First-principles data

digallium pentatelluride, free-standing 2D crystal by r2SCAN -> lattice constant a 4.171 angstrom, length of lattice vector b 16.46 angstrom, thickness between the outermost atoms 4.033 angstrom
Cd3Zn2Se4Te (space group R3m) by r2SCAN -> lattice constant a 4.250 angstrom, lattice constant c 52.79 angstrom
Cr2Ti3NbN6 (space group P3m1) by r2SCAN -> lattice constant a 3.002 angstrom, lattice constant c 14.64 angstrom
BaYCuSe3 (space group Cmcm), Ca-for-Ba substitution (Ca(Ba)), 1-in-6 replacement by r2SCAN -> lattice constant a 4.143 angstrom, length of lattice vector b 13.90 angstrom, lattice constant c 10.64 angstrom, ⟨d⟩ from the doped site to its 6 NNs 3.177 angstrom, ΔV/V (per-atom volumes) -1.549 %
MgRh2 (space group Fd-3m), Pt-for-Rh substitution (Pt(Rh)), 1-in-16 replacement by r2SCAN -> lattice constant a 7.249 angstrom, ⟨d⟩ from the doped site to its 6 NNs 2.589 angstrom, ΔV/V (per-atom volumes) 0.505 %
PdAg5 (space group Cmmm), Au-for-Pd substitution (Au(Pd)), 1-in-6 replacement by r2SCAN -> lattice constant a 4.106 angstrom, length of lattice vector b 12.01 angstrom, lattice constant c 4.111 angstrom, ⟨d⟩ from the doped site to its 12 NNs 2.892 angstrom, ΔV/V (per-atom volumes) 0.483 %
NbV2Sn2S10 (space group P-3m1), Sb-for-Sn substitution (Sb(Sn)), 1-in-6 replacement by r²SCAN+D3(BJ) -> lattice constant a 3.471 angstrom, lattice constant c 28.99 angstrom, ⟨d⟩ from the doped site to its 6 NNs 2.544 angstrom, ΔV/V (per-atom volumes) 0.181 %
MnAl2 (space group Fddd), Si-for-Al substitution (Si(Al)), 6.25% Si-doped by r2SCAN (remark: doubtful: the cells may differ in a second way, such as a distortion that only some of them made, so their differences needn't come from the stated change) -> lattice constant a 4.714 angstrom, length of lattice vector b 8.039 angstrom, lattice constant c 8.753 angstrom, ⟨d⟩ from the doped site to its 10 NNs 2.634 angstrom, ΔV/V (per-atom volumes) -2.864 %